C$_{22}$H$_{36}$N$_6$NiO$_2$S$_4$ (No. 2) / DFT-HSE06 / calculated direct gap E$_g$^dir: 2.27 eV / calculated SOC-corrected band gap: 2.21 eV
RbNaAgP (No. 11) / DFT-HSE06 / calculated direct gap E$_g$^dir: 1.84 eV / calculated SOC-corrected band gap: 1.51 eV
TlYSi$_2$O$_6$ (No. 15) / DFT-HSE06 / calculated direct gap E$_g$^dir: 5.50 eV / calculated SOC-corrected band gap: 5.16 eV / calculated lowest direct energy gap with spin–orbit effects: 5.26 eV
Sr$_4$P$_2$IBr (No. 166) / DFT-HSE06 / calculated direct gap E$_g$^dir: 2.37 eV / calculated SOC-corrected band gap: 2.21 eV / calculated lowest direct energy gap with spin–orbit effects: 2.37 eV
Ca2AcUS6 (R3) / r2SCAN+rVV10 / calculated direct gap E$_g$^dir: 1.47 eV / calculated SOC-corrected band gap: 1.22 eV
C$_{14}$H$_{32}$Gd$_2$O$_{28}$ (No. 2) / DFT-HSE06 / calculated direct gap E$_g$^dir: 5.74 eV
SrGaS$_3$ (No. 2) / DFT-HSE06 / calculated direct gap E$_g$^dir: 3.76 eV / calculated SOC-corrected band gap: 3.43 eV
ScAlWO6 (P-31c) / DFT-HSE06 / calculated direct gap E$_g$^dir: 4.41 eV / calculated SOC-corrected band gap: 4.30 eV / calculated lowest direct energy gap with spin–orbit effects: 4.32 eV
C$_{16}$H$_{14}$N$_2$O$_2$S (No. 2) / DFT-HSE06 / calculated direct gap E$_g$^dir: 3.68 eV / calculated SOC-corrected band gap: 3.61 eV
CoTiNbO$_6$ (No. 102) / DFT-HSE06 / calculated direct gap E$_g$^dir: 2.64 eV / calculated SOC-corrected band gap: 2.64 eV
C$_2$H$_4$N$_2$O$_2$ (No. 14) / DFT-HSE06 / calculated direct gap E$_g$^dir: 3.29 eV / calculated SOC-corrected band gap: 3.21 eV
MoP2O7 (C2) / r2SCAN+U / calculated direct gap E$_g$^dir: 1.68 eV
Ba4LaIr3O12 (C2/m) / DFT-HSE06 / calculated direct gap E$_g$^dir: 1.35 eV
CdIn$_4$Sb$_4$Se (No. 160) / GW (G0W0 from HSE06) / calculated direct gap E$_g$^dir: 0.31 eV / quasiparticle renormalization factor Z at the VBM: 0.74 / renormalisation factor Z at the conduction-band minimum: 0.76
Na2LaReN4 (Pmn21) / DFT-HSE06 / calculated direct gap E$_g$^dir: 3.58 eV / calculated SOC-corrected band gap: 3.54 eV / calculated lowest direct energy gap with spin–orbit effects: 3.56 eV
Sr2CoTeO6 (P21/c) / DFT-HSE06 / calculated direct gap E$_g$^dir: 3.25 eV / calculated SOC-corrected band gap: 3.26 eV
HgAsO$_3$ (No. 162) / DFT-HSE06 / calculated direct gap E$_g$^dir: 2.86 eV / calculated SOC-corrected band gap: 2.54 eV / calculated lowest direct energy gap with spin–orbit effects: 2.86 eV
Fr(O$_2$)$_4$ (No. 71) / DFT-HSE06 / calculated direct gap E$_g$^dir: 1.74 eV / calculated SOC-corrected band gap: 1.04 eV
KCu$_2$IBr$_2$ (No. 11) / r2SCAN+rVV10 / calculated direct gap E$_g$^dir: 2.32 eV / calculated SOC-corrected band gap: 2.26 eV
Gd2(CN2)NCl (Cmmm) / DFT-HSE06 / calculated direct gap E$_g$^dir: 2.85 eV
Rb$_2$PmHoS$_4$ (No. 10) / DFT-HSE06 (remark: 4f levels left out) / calculated direct gap E$_g$^dir: 3.14 eV
PuZrN$_2$Te (No. 11) / DFT-HSE06 / calculated direct gap E$_g$^dir: 0.34 eV
Pb$_3$Mn$_5$V$_2$O$_{16}$ (No. 164) / DFT-HSE06 / calculated direct gap E$_g$^dir: 1.77 eV / calculated SOC-corrected band gap: 1.60 eV
Ga$_2$BiP (No. 122) / DFT-HSE06 / calculated direct gap E$_g$^dir: 0.55 eV / calculated SOC-corrected band gap: 0.26 eV / calculated lowest direct energy gap with spin–orbit effects: 0.26 eV